surface reaction CH3C(C)CHC(CH3)CHO(ads) + O(ads) → CH3C(C)CHC(CH3)CO(ads) + OH(ads) on Ru(0001); RPBE//rev-vdW-DF2 (remark: not checked against measurements); ΔE_rxn (species adsorbed separately): -0.03 eV